{"formula": "LiNbO3", "sg": "R3c", "case": "LiNbO3-type, uniaxial compression along [10-10], other stress components relaxed", "xc": "DFT (r2SCAN)", "remark": "not checked against measurements; in r2SCAN an instability sets in before the peak", "σ_ideal/E": 0.292}